crystal	case	theory	remark	quadrupole coupling eQVzz/h of ⁷³Ge [MHz]
rutile GeO2	Hg_Ge center, charge -1, spin 1/2, about D2h symmetry, nucleus: Ge with 6 O at 1.86 to 1.91 Å, 5.77 Å from the atom with the most spin, mean of 2 alike	r2SCAN on HSE06 geometries	the sign means little, as η is near 1	-18.8